DFT results

formula	system	method	remark	E_a (from the adsorbed state) [eV]	transition-state energy minus the sum of the isolated reactant energies [eV]	energy barrier for the reverse reaction, starting from an intermediate [eV]
(101)-oriented α-cristobalite SiO2 with 4.9 single surface silanol groups per square nanometer	etch step (*O)3SiBr + HF(g) + H2O(g) → (*O)3SiF + HBr(g) + H2O(g) (HF replacing Br, with H2O as the proton's relay), 1.63 nm² slab model	HSE06-D3(BJ)//r2SCAN+rVV10 with a ωB97M-V cluster correction	r2SCAN+rVV10 missed its lab check on barriers; a higher saddle may lie on the way; a lower path may exist; the saddle covers only part of the step	1.35	0.10	1.37